Computed values

HISS gives triclinic BaAgF₅ (space group P1̄, triclinic) (remark: doubtful) a calculated maximum bandgap in the neighbourhood of the Fermi energy of 4.588 eV.